Computed values

amorphous Al2O3 surface bearing 7.2 OH groups per nm², (2,4-dimethylpentadienyl)(ethylcyclopentadienyl)ruthenium adsorbed, lateral cell area: 1.11 nm² by r²SCAN+rVV10 (remark: not checked against measurements; one patch of a glass that a learned potential made; the slab has a lower form) -> molecular adsorption energy (negative if bound) -1.25 eV
bare Ru(0001), H2 adsorbed on a full inhibitor layer of (dimethylamino)trimethylsilane (bound by SiMe3(NMe2) → SiC5H14N* + ½ H2; 1.9 per nm²), 1.57 nm² cell by r²SCAN+rVV10 (remark: this method missed its lab check on layers' densities and losses; includes a rearrangement of the surface; the adsorbed molecule has a nearly broken bond) -> molecular adsorption energy (negative if bound) -0.32 eV
amorphous HfO2 surface bearing 6.7 OH groups per nm², (cyclopentadienyl)tris(dimethylamido)hafnium adsorbed on a full inhibitor layer of methanethiol (bound by MeSH + OH* → CH3S* + H2O; 3.3 per nm²), less one molecule per cell,, lateral cell area: 1.19 nm² by rev-vdW-DF2//r²SCAN+rVV10 (remark: not checked against measurements; one patch of a glass that a learned potential made) -> molecular adsorption energy (negative if bound) -1.04 eV
amorphous SiO2 surface bearing 4.1 OH groups per nm², MoCl5 adsorbed on a full inhibitor layer of pinacolborane (bound by HBpin + H* → BC6H12O2* + H2; 2.8 per nm²), lateral cell area: 1.45 nm² by optB88-vdW//r²SCAN+rVV10 (remark: not checked against measurements; one patch of a glass that a learned potential made; the reference layer relaxed to a lower form; the slab has a lower form) -> molecular adsorption energy (negative if bound) -0.86 eV
clean W(110), MoCl5 adsorbed on a full inhibitor layer of pyrrole (bound by pyrrole → C4H4N* + ½ H2; 4.7 per nm²), lateral cell area: 1.48 nm² by optB88-vdW//r²SCAN+rVV10 (remark: not checked against measurements; the adsorbed precursor is ionized, so this holds only at about one per cell) -> molecular adsorption energy (negative if bound) -2.01 eV
pristine TiN(100), bis(cyclopentadienyl)dihydridomolybdenum adsorbed, lateral cell area: 1.16 nm² by r²SCAN+rVV10 (remark: not checked against measurements; crowded by its periodic images; the adsorbed molecule has a nearly broken bond) -> molecular adsorption energy (negative if bound) -2.17 eV
amorphous Si3N4 with 4.3 NH2 and 4.3 NH per nm², dicarbonyl(methylcyclopentadienyl)(nitrosyl)molybdenum adsorbed on a full inhibitor layer of acetylacetone (enol) (bound by Hacac + NH2* → C5H7O2* + NH3; 3.4 per nm²), 1.16 nm² cell by HSE06-D3(BJ)//r²SCAN+rVV10 (remark: not checked against measurements; one patch of a glass that a learned potential made; the slab has a lower form) -> molecular adsorption energy (negative if bound) -0.65 eV
clean Cu(111), N,N-dimethylaniline adsorbed, lateral cell area: 0.88 nm² by RPBE//r²SCAN+rVV10 (remark: not checked against measurements) -> molecular adsorption energy (negative if bound) 0.80 eV